Mg3TeO6 (R-3, #148) (ion: Mg, by: vacancy) was studied in the learned potential PET-MAD (on structures that it relaxed and DFT didn't), where its MLIP energy barrier for magnesium migration via the vacancy mechanism equals 1.57 eV and its activation energy for magnesium migration in all three dimensions by the vacancy mechanism, from a machine-learned interatomic potential equals 1.58 eV.